Calculated properties

CN2Nb2Ta (space group C2) | PET-MAD-S 1.6 (machine-learned potential) | modulus of rigidity (Hill average): 197.6 GPa | E_VRH: 475.2 GPa | Poisson's ratio ν_H in the Hill approximation: 0.202 | polycrystalline P-wave velocity: 7.220 km/s | transverse wave speed c_T in a polycrystalline solid: 4.411 km/s | Debye temperature from elastic constants: 650.4 K
N6Sc5Y (space group Pmmm) | r²SCAN (remark: doubtful) | effective mass of electrons: 0.23 m_0